{"formula": "S-phase Al₂CuMg(001) slab", "case": "7.1 Å slab", "xc": "LDA", "density of states within about 0.2 eV of the Fermi energy [states/eV per atom]": 0.498}
{"formula": "Ge₃O₉Sb₂", "sg": "P6₃/m", "case": "atomically thin sheet, 1 monolayer", "xc": "r²SCAN+rVV10", "conduction band minimum below the vacuum level [eV]": 1.97}